DFT results

Formula, Case, Method, Remark, Result
Si(100)-(2×1) passivated with one H per dimer atom (two per dimer), "etch step (*Si)SiF3 + HF(g) → *SiH + SiF4(g) (HF breaking the last Si-Si back bond; once the site has reacted with 2 HF), 1.18 nm² cell", transition-state theory on r2SCAN+rVV10, this method missed its lab check on barriers, "log10 of the rate of crossing the barrier in s⁻¹ (from the gas at 1 Torr, per free site, 25 °C) -16.1; log10 of the rate of crossing the barrier in s⁻¹ (from the gas at 1 Torr, per free site, 250 °C) -8.1; log10 of the rate of crossing the barrier in s⁻¹ (from the gas at 1 Torr, per free site, 600 °C) -3.8; log10 of the rate constant of crossing the barrier in s⁻¹ (from the adsorbed state, 25 °C) -10.8; log10 of the rate constant of crossing the barrier in s⁻¹ (from the adsorbed state, 250 °C) -1.2"
"F-covered α-cristobalite SiO₂(101), 4.9 F per nm²", "ligand transfer F* + NbCl5 → Cl* + NbFCl4, which hands Cl to a top Si atom (originally bonded to 3 O and 1 F), 1.63 nm² cell", transition-state theory on ωB97M-V//r2SCAN+rVV10, r2SCAN+rVV10 missed its lab check on barriers; a higher saddle may lie on the way, "log10 of the rate of crossing the barrier in s⁻¹ (from the gas at 1 Torr, per free site, 150 °C) -7.5; log10 of the rate of crossing the barrier in s⁻¹ (from the gas at 1 Torr, per free site, 250 °C) -6.1; log10 of the rate of crossing the barrier in s⁻¹ (from the gas at 1 Torr, per free site, 350 °C) -5.2; log10 of the rate constant of crossing the barrier in s⁻¹ (from the adsorbed state, 150 °C) -0.4; log10 of the rate constant of crossing the barrier in s⁻¹ (from the adsorbed state, 250 °C) 1.9; log10 of the rate constant of crossing the barrier in s⁻¹ (from the adsorbed state, 350 °C) 3.5"